Calculated properties

Q: What does rVV10 give for the (11-20) surface of CuPt-ordered InAlP2 (R3m) (8.1 Å film)?
A: The E_vac − E_CBM is 4.13 eV.